Simulation summary

crystal	system	method	total spin-up minus spin-down population of the Mg atoms [electrons]	total spin-up minus spin-down population of the O atoms [electrons]	total spin-up minus spin-down population of the S atoms [electrons]
magnesium monoxide (MgO)	sulfur substituting for oxygen (S_O), charge +1, spin 1/2, about D2h symmetry	HSE06	0.03	0.49	0.48